MFM capacitor at V = 0 (film: Pca21 Hf$_{0.5}$Zr$_{0.5}$O$_2$ (001), both electrodes: W (110)), 8 cation planes thick, ordered alloy, bcc W strained to fit the film, abrupt single-domain model, polarization counted from cubic fluorite, polarized from bottom to top, with one added H atom between cation planes 3 and 4 from the bottom, one per 79 Å², neutral cell / LDA on r2SCAN+rVV10 geometries (remark: not checked against measurements) / added-H formation energy with H$_2$ at 0 K as reference, no corrections: 0.74 eV